Simulation summary

gas-phase ion-pair formation e⁻ + Sn(hmds)2 → Sn(hmds)⁺ + hmds⁻ + e⁻, hmds: bis(trimethylsilyl)amido
functional: PBE0-D3(BJ)//ωB97X-D3(BJ)
remark: not checked against measurements
thermochemical threshold energy at 0 K: 6.53 eV

gas-phase ion-pair formation e⁻ + n-Si4H10 → Si2H5⁺ + Si2H5⁻ + e⁻, parent molecule: tetrasilane
functional: ωB97M-V//ωB97X-D3(BJ)
remark: not checked against measurements
thermochemical threshold energy at 0 K: 8.80 eV

gas-phase ion-pair formation e⁻ + InMe(NEt2) → In(NEt2)⁺ + CH3⁻ + e⁻
functional: ωB97M-V//ωB97X-D3(BJ)
remark: not checked against measurements
thermochemical threshold energy at 0 K: 7.48 eV

dissociative electron ionisation of isolated Au(NH3) (products: Au, NH3⁺, 2 e⁻)
functional: PBE0-D3(BJ)//ωB97X-D3(BJ)
remark: not checked against measurements
thermochemical threshold energy at 0 K: 10.55 eV

dissociative electron attachment to gas-phase Sb(NH2)2 forming NH2⁻ and Sb(NH2)
functional: r2SCAN-D4//ωB97X-D3(BJ)
remark: not checked against measurements; a ground state's spin is unsure
thermochemical threshold energy at 0 K: 1.95 eV

gas-phase ion-pair formation e⁻ + Mg(NMe2)(OH) → Mg(OH)⁺ + NMe2⁻ + e⁻
functional: CCSD(T)//ωB97X-D3(BJ)
remark: not checked against measurements
thermochemical threshold energy at 0 K: 9.81 eV

gas-phase dissociative ionization e⁻ + SiH3(OEt) → SiH3⁺ + OEt + 2 e⁻
functional: B2GP-PLYP-D3(BJ)//ωB97X-D3(BJ)
remark: not checked against measurements; a structure keeps a stray imaginary mode
thermochemical threshold energy at 0 K: 12.71 eV

gas-phase dissociative electron attachment e⁻ + Ga(allyl)Me2 → GaMe2 + allyl⁻
functional: ωB97M-V//ωB97X-D3(BJ)
remark: not checked against measurements
thermochemical threshold energy at 0 K: 2.07 eV

gas-phase ion-pair formation e⁻ + GeEtCl2 → GeEtCl⁺ + Cl⁻ + e⁻
functional: ωB97M-V//ωB97X-D3(BJ)
remark: not checked against measurements
thermochemical threshold energy at 0 K: 7.52 eV

gas-phase ion-pair formation e⁻ + Sn(OH)(OiPr) → Sn(OiPr)⁺ + OH⁻ + e⁻
functional: r2SCAN-D4//ωB97X-D3(BJ)
remark: not checked against measurements
thermochemical threshold energy at 0 K: 8.76 eV

reaction ZrO(OH)2(g) + e⁻ → ZrO(OH)(g) + OH⁺(g) + 2e⁻
functional: CCSD(T)//ωB97X-D3(BJ)
remark: not checked against measurements
thermochemical threshold energy at 0 K: 18.19 eV

gas-phase dissociative ionization e⁻ + TaCl4(dmp) → TaCl3(dmp)⁺ + Cl + 2 e⁻, dmp: 3-dimethylaminopropyl
functional: r2SCAN-D4//ωB97X-D3(BJ)
remark: not checked against measurements
thermochemical threshold energy at 0 K: 9.84 eV

dissociative electron attachment to gas-phase SiFBrI2 yielding I⁻ and SiFBrI
functional: CCSD(T)//ωB97X-D3(BJ)
remark: not checked against measurements
thermochemical threshold energy at 0 K: 0.07 eV

the gas-phase dissociative electron attachment e⁻ + InMe3(py) → InMe3⁻ + pyridine, py: pyridine
functional: PBE0-D3(BJ)//ωB97X-D3(BJ)
remark: not checked against measurements
thermochemical threshold energy at 0 K: 0.46 eV

dissociative electron capture by gaseous AlHBr to give AlBr⁻ and atomic hydrogen
functional: PBE0-D3(BJ)//ωB97X-D3(BJ)
remark: not checked against measurements
thermochemical threshold energy at 0 K: 1.16 eV

gas-phase dissociative ionization e⁻ + AlH(iPr) → Al(iPr)⁺ + H + 2 e⁻
functional: PBE0-D3(BJ)//ωB97X-D3(BJ)
remark: not checked against measurements
thermochemical threshold energy at 0 K: 9.10 eV

dissociative electron attachment to gas-phase Cl2O yielding Cl⁻ and ClO
functional: CCSD(T)//ωB97X-D3(BJ)
remark: not checked against measurements
thermochemical threshold energy at 0 K: -2.10 eV

the gas-phase ion-pair formation e⁻ + MoO2(OH) → MoO(OH)⁺ + O⁻ + e⁻
functional: r2SCAN-D4//ωB97X-D3(BJ)
remark: not checked against measurements
thermochemical threshold energy at 0 K: 13.11 eV

the gas-phase dissociative ionization e⁻ + InHMeCl → InHCl⁺ + CH3 + 2 e⁻
functional: CCSD(T)//ωB97X-D3(BJ)
remark: not checked against measurements
thermochemical threshold energy at 0 K: 10.09 eV

the gas-phase dissociative electron attachment e⁻ + Si(NEt2)2 → Si(NEt2) + NEt2⁻
functional: ωB97M-V//ωB97X-D3(BJ)
remark: not checked against measurements
thermochemical threshold energy at 0 K: 2.87 eV

Sb⁺ + NH2⁻ ion-pair channel in electron collisions with gas-phase Sb(NH2)
functional: CCSD(T)//ωB97X-D3(BJ)
remark: not checked against measurements; a ground state's spin is unsure; an atom's spin-orbit lowering may be too small
thermochemical threshold energy at 0 K: 10.24 eV

gas-phase dissociative ionization e⁻ + WCl5(PMe3) → WCl5⁺ + PMe3 + 2 e⁻
functional: PBE0-D3(BJ)//ωB97X-D3(BJ)
remark: not checked against measurements
thermochemical threshold energy at 0 K: 10.19 eV

the gas-phase ion-pair formation e⁻ + MoCl(PMe3) → Mo(PMe3)⁺ + Cl⁻ + e⁻
functional: ωB97M-V//ωB97X-D3(BJ)
remark: not checked against measurements
thermochemical threshold energy at 0 K: 6.33 eV

gas-phase dissociative electron attachment e⁻ + In(allyl)Me2 → InMe2 + allyl⁻
functional: CCSD(T)//ωB97X-D3(BJ)
remark: not checked against measurements
thermochemical threshold energy at 0 K: 1.67 eV

the gas-phase dissociative ionization e⁻ + GeMeBr3 → GeMeBr2⁺ + Br + 2 e⁻
functional: B2GP-PLYP-D3(BJ)//ωB97X-D3(BJ)
remark: not checked against measurements
thermochemical threshold energy at 0 K: 10.79 eV

the gas-phase dissociative electron attachment e⁻ + nPrOH → CH2CH2OH + CH3⁻, parent molecule: 1-propanol
functional: PBE0-D3(BJ)//ωB97X-D3(BJ)
remark: not checked against measurements
thermochemical threshold energy at 0 K: 3.76 eV

gas-phase dissociative electron attachment e⁻ + tBuOH → OtBu + H⁻, parent molecule: tert-butanol
functional: PBE0-D3(BJ)//ωB97X-D3(BJ)
remark: not checked against measurements
thermochemical threshold energy at 0 K: 3.71 eV

gas-phase dissociative electron attachment e⁻ + V(O)Me → VMe + O⁻
functional: r2SCAN-D4//ωB97X-D3(BJ)
remark: not checked against measurements
thermochemical threshold energy at 0 K: 5.09 eV

dissociative electron ionisation of an isolated TiH2F2 molecule giving neutral TiHF2, H⁺ and 2 outgoing electrons
functional: ωB97M-V//ωB97X-D3(BJ)
remark: not checked against measurements
thermochemical threshold energy at 0 K: 15.78 eV

free-electron attachment to vapor-phase GaBr3(CO) releasing one bromine atom and leaving GaBr2(CO)⁻ as a loosely bound adduct of its fragments
functional: CCSD(T)//ωB97X-D3(BJ)
remark: not checked against measurements
thermochemical threshold energy at 0 K: 0.51 eV

dissociative electron capture by gaseous LaBr2(NH2) to give LaBr(NH2)⁻ and atomic bromine
functional: CCSD(T)//ωB97X-D3(BJ)
remark: not checked against measurements
thermochemical threshold energy at 0 K: 3.54 eV

gas-phase ion-pair formation e⁻ + Sn(allyl) → Sn⁺ + allyl⁻ + e⁻
functional: CCSD(T)//ωB97X-D3(BJ)
remark: not checked against measurements
thermochemical threshold energy at 0 K: 8.70 eV